BeSiP2 (space group I-42d); r²SCAN; density ρ: 2.46 g/cm^3; decomposition energy (negative if stable): -153 meV/atom; atomization energy per atom: 4.27 eV/atom
ScFe4B (space group P6/mmm); r²SCAN; density ρ: 6.26 g/cm^3; decomposition energy (negative if stable): 87 meV/atom; atomization energy per atom: 4.99 eV/atom; electronic DOS g(EF): 0.38 per eV per atom
rhombohedral Y7CaSi8Te24 (space group R3); r²SCAN; density ρ: 4.71 g/cm^3; decomposition energy (negative if stable): 32 meV/atom; atomization energy per atom: 3.96 eV/atom; electronic DOS g(EF): 0.39 per eV per atom
tetragonal ZrNdSb (space group I4/mmm); r²SCAN; density ρ: 7.32 g/cm^3; decomposition energy (negative if stable): 18 meV/atom; electronic DOS g(EF): 0.85 per eV per atom
monoclinic Ga2Zr9C6 (space group C2/m); r²SCAN; density ρ: 6.27 g/cm^3; decomposition energy (negative if stable): 77 meV/atom; atomization energy per atom: 6.88 eV/atom; electronic DOS g(EF): 0.31 per eV per atom
orthorhombic MnScB4 (space group Cmmm); r²SCAN; density ρ: 4.51 g/cm^3; decomposition energy (negative if stable): -24 meV/atom; atomization energy per atom: 6.02 eV/atom; electronic DOS g(EF): 0.25 per eV per atom
orthorhombic Ga3Ru4As3 (space group C222); r2SCAN+rVV10; density ρ: 9.16 g/cm^3; atomization energy per atom: 4.85 eV/atom
NaInMo2O8 (space group I-4); r2SCAN+rVV10; density ρ: 5.40 g/cm^3; decomposition energy (negative if stable): 24 meV/atom; atomization energy per atom: 5.32 eV/atom